DFT results

When NiTa2Te2O10 (P-1) is calculated with r2SCAN+U, the electrons per atom (filled shells, Ni 3d) is 8.2, the band centre from the valence band top (filled shells, Ni 3d) is -2.28 eV, the electrons per atom (filled shells, Ta 5d) is 2.4, the band centre from the valence band top (filled shells, Ta 5d) is -3.83 eV, the electrons per atom (filled shells, Te 5s) is 1.4 and the band centre from the valence band top (filled shells, Te 5s) is -8.31 eV.

We ran DFT-r2SCAN on Ti2V4Si3C3 (C2/c) and found that its electrons per atom (filled shells, Ti 3d) is 2.9, its band centre from the Fermi level (filled shells, Ti 3d) is -2.89 eV, its electrons per atom (filled shells, V 3d) is 3.9, its band centre from the Fermi level (filled shells, V 3d) is -2.87 eV, its electrons per atom (filled shells, Si 3p) is 2.9 and its band centre from the Fermi level (filled shells, Si 3p) is -4.03 eV.

We ran DFT-r2SCAN on NbVMo4 (P4/mmm) and found that its electrons per atom (filled shells, Nb 4d) is 4.2, its band centre from the Fermi level (filled shells, Nb 4d) is -2.43 eV, its electrons per atom (filled shells, V 3d) is 3.8, its band centre from the Fermi level (filled shells, V 3d) is -1.77 eV, its electrons per atom (filled shells, Mo 4d) is 5.2 and its band centre from the Fermi level (filled shells, Mo 4d) is -2.48 eV.

We ran DFT-r2SCAN on MgPt3Si2 (C2/m) and found that its electrons per atom (filled shells, Pt 5d) is 9.0, its band centre from the Fermi level (filled shells, Pt 5d) is -4.34 eV, its electrons per atom (filled shells, Si 3p) is 3.0 and its band centre from the Fermi level (filled shells, Si 3p) is -4.71 eV.

We ran DFT-r2SCAN on K2MgSiO4 (Pca2_1) and found that its electrons per atom (filled shells, K 3p) is 6.0, its band centre from the valence band top (filled shells, K 3p) is -12.04 eV, its electrons per atom (filled shells, Si 3p) is 0.9, its band centre from the valence band top (filled shells, Si 3p) is -3.24 eV, its electrons per atom (filled shells, O 2p) is 5.3 and its band centre from the valence band top (filled shells, O 2p) is -1.74 eV.

We ran r2SCAN+rVV10 on Cs2AgYbCl6 (Fm-3m) and found that its electrons per atom (filled shells, Cs 5p) is 6.0, its band centre from the valence band top (filled shells, Cs 5p) is -6.86 eV, its electrons per atom (filled shells, Ag 4d) is 9.8, its band centre from the valence band top (filled shells, Ag 4d) is -1.82 eV, its electrons per atom (filled shells, Yb 5d) is 1.9 and its electrons per atom (filled shells, Yb 4f) is 13.2.

We ran DFT-r2SCAN on Rh3Ir2Cu (P4/mmm) and found that its electrons per atom (filled shells, Rh 4d) is 8.2, its band centre from the Fermi level (filled shells, Rh 4d) is -3.14 eV, its electrons per atom (filled shells, Ir 5d) is 7.8, its band centre from the Fermi level (filled shells, Ir 5d) is -3.85 eV, its electrons per atom (filled shells, Cu 3d) is 9.7 and its band centre from the Fermi level (filled shells, Cu 3d) is -2.71 eV.

We ran r2SCAN+rVV10 on Y4AgBiS8 (R3m) and found that its electrons per atom (filled shells, Ag 4d) is 9.9, its band centre from the valence band top (filled shells, Ag 4d) is -2.46 eV, its electrons per atom (filled shells, Y 4d) is 1.7, its electrons per atom (filled shells, Bi 6s) is 2.0, its band centre from the valence band top (filled shells, Bi 6s) is -9.58 eV and its electrons per atom (filled shells, Bi 6p) is 2.1.